Mn2Te3O8(100) (space group C2/c); r2SCAN+U; E_surf 0.5 J/m^2
Zr4GeSb7(102) (space group Pm); r²SCAN; E_surf 0.9 J/m^2
chalcopyrite MgSnP2(211); r2SCAN+rVV10; E_surf 1.0 J/m^2
Pr2Pt2In(211) (space group P4/mbm); GGA-PBEsol; E_surf 1.1 J/m^2